Computed values

r²SCAN + SOC predicts that negative charge carriers (e⁻) in AgMgGaTe<sub>3</sub> (space group Cm) (remark: The undoped crystal's own electrons and holes change the coefficient by 10 μV/K or more up to 10¹⁸ per cm³ at 600 K and up to 10¹⁹ at 900 K, and the second set's often at heavier doping and lower temperature too. Those values hang on the gap, and on giving electrons and holes the same relaxation time. r2SCAN usually makes a gap too narrow. HSE06 gives these bands a gap of 0.97 eV) has a thermoelectric power at 300 K and a carrier density of 1e+18 cm⁻³ of -389 μV/K, a thermoelectric power at 300 K and a carrier density of 1e+19 cm⁻³ of -213 μV/K, a thermoelectric power at 300 K and a carrier density of 1e+20 cm⁻³ of -84 μV/K and a thermoelectric power at 300 K and a carrier density of 1e+21 cm⁻³ of -22 μV/K. r2SCAN gives Sr<sub>2</sub>CaO<sub>3</sub> (space group P-3m1) (at 300 K) a cubic anharmonic force as a percentage of the harmonic force at classical thermal displacements of 15, a Γ<sub>4ph</sub> as a percentage of Γ<sub>total</sub> for heat-carrying phonons of 7 and a percentage contribution of tunneling to thermal conductivity of 3. r2SCAN gives Sr 3d core-level photoemission in Sr<sub>2</sub>SnO<sub>4</sub> (space group Cmce) (reference: strontium, in space group 225) a BE relative to the VBM of 131.25 eV, a core-level ΔE<sub>b</sub> of -2.95 eV, an initial-state BE shift of -4.69 eV and a screening correction to the initial-state core-level shift of 1.73 eV. r2SCAN predicts that half-Heusler MgAuSn has a mean Mg on-site force constant of 62 N/m, a mean Au on-site force constant of 103 N/m and a mean Sn on-site force constant of 106 N/m.